Pd7Au [Fm-3m], Cu substituting for Pd (next to 2 Au and 10 Pd), 1 in 28 / DFT-r2SCAN / average DOS within approximately ±0.4 eV of the Fermi level 1.423 states/eV per atom
Ni3In7 [Im-3m] / DFT-r2SCAN / average DOS within approximately ±0.4 eV of the Fermi level 0.275 states/eV per atom